First-principles data

crystal, case, method, remark, C_Q(¹⁷O) [MHz], EFG asymmetry parameter η
reduced-density amorphous InGaZnO4 (ρ = 5.24 g cm⁻³), "O atom (bonded to 3 In and 1 Zn; 3.74 Å from the defect) at interstitial H (charge -1; as a hydroxyl; nearest metals Zn at 2.7 Å, In at 2.8 Å, Ga at 2.8 Å, In at 3.0 Å and Zn at 3.1 Å)", r2SCAN meta-GGA, "such values missed their lab check; a learned potential made the glass; metals trap two of the electrons, and in HSE06 such forms are almost never as stable as charge +1; includes a lasting rearrangement of the glass", 2.99, 0.21